clean Ge(100)-p(2×2) with buckled dimers, surface Ge atom (bonded to 3 Ge, and to C of the adsorbate; 0.5 Å below the adsorbate-free surface's top heavy atom) beside intact adsorbed RuCp2, coverage 0.78 per nm² by HSE06 ΔSCF on r2SCAN+rVV10 geometries (remark: its lab check passed, but had no case like this; partly dissociated, with a bond stretched by over 18%; a 3p hole stands in for the 3d one) → core-level Ge 3d5/2 binding energy (from the vacuum level of the adsorbate-free surface, calibrated to one measured line) 33.78 eV, core-level Ge 3d5/2 binding-energy shift (relative to the substrate's own line) -0.04 eV